When ScIr$_{6}$Cu [Fm-3m] is calculated with DFT-r2SCAN, the formation energy per atom is -0.2 eV atom⁻¹.

We ran DFT-r2SCAN on Ba$_{2}$HfO$_{4}$ [I4/mmm] and found that its formation energy per atom is -3.4 eV atom⁻¹.

We ran DFT-r2SCAN on MgZrN$_{2}$ [R-3m] and found that its formation energy per atom is -1.6 eV atom⁻¹.

When Zn8Ge6IrNbO24 [P-1] is calculated with r²SCANh, the formation energy per atom is -1.7 eV atom⁻¹.

When Zr$_{3}$SnO$_{8}$ [Ia-3] is calculated with DFT-PBEsol, the formation energy per atom is -3.0 eV atom⁻¹.

We ran DFT (LDA) on HoErOsB$_{6}$ [Pbam] and found that its formation energy per atom is -0.8 eV atom⁻¹.

When PdTi$_{39}$N$_{40}$ [I4] is calculated with DFT-r2SCAN, the formation energy per atom is -1.9 eV atom⁻¹.

We ran OFR2 on MgTi$_{3}$N$_{4}$ [Pm-3m] and found that its formation energy per atom is -1.7 eV atom⁻¹.

We ran DFT-r2SCAN on Hf$_{2}$NbC$_{3}$ [P6$_{3}$/mmc] and found that its formation energy per atom is -0.8 eV atom⁻¹.

We ran vdW-DF-cx on BaPb$_{2}$O$_{3}$ [P-3] and found that its formation energy per atom is -1.7 eV atom⁻¹.

We ran r²SCAN+rVV10 on Rb$_{2}$Sr$_{3}$Cl$_{8}$ [C2/m] and found that its formation energy per atom is -2.7 eV atom⁻¹.

We ran r²SCAN+rVV10 on Ba$_{2}$SrTeO$_{6}$ [I4/m] and found that its formation energy per atom is -2.7 eV atom⁻¹.

We ran DFT-r2SCAN on Nb$_{2}$SiP$_{2}$ [Pmmn] and found that its formation energy per atom is -0.9 eV atom⁻¹.

We ran r²SCAN+rVV10 on LiAlSiTe$_{2}$Se$_{2}$ [C2] and found that its formation energy per atom is -0.7 eV atom⁻¹.

When UPt4Au [F-43m] is calculated with DFT-r2SCAN, the formation energy per atom is -0.7 eV atom⁻¹.

We ran DFT-r2SCAN on La$_{2}$AlO$_{4}$ [I4/mmm] and found that its formation energy per atom is -3.4 eV atom⁻¹.

When tetragonal AgInS$_{2}$ is calculated with PBE0, the formation energy per atom is -0.6 eV atom⁻¹.

When Ir$_{2}$Cu$_{3}$ [P4/nmm] is calculated with DFT-r2SCAN, the formation energy per atom is 0.0 eV atom⁻¹.

When Ge3Ir2Te3 [R-3] is calculated with r²SCAN+rVV10, the formation energy per atom is -0.4 eV atom⁻¹.

We ran r²SCAN+rVV10 on Ba$_{4}$LaS$_{5}$ [I4/m] and found that its formation energy per atom is -2.4 eV atom⁻¹.

We ran r²SCAN+rVV10 on La$_{2}$MgSiN$_{4}$ [P3$_{1}$21] and found that its formation energy per atom is -1.5 eV atom⁻¹.

When Ti$_{7}$C$_{6}$ [R-3] is calculated with DFT-PBEsol, the formation energy per atom is -0.9 eV atom⁻¹.

When CsHf3TiN5 [P21/m] is calculated with DFT-r2SCAN, the formation energy per atom is -1.6 eV atom⁻¹.

When Sr2Cd2Bi3 [C2/m] is calculated with r²SCAN+rVV10, the formation energy per atom is -0.7 eV atom⁻¹.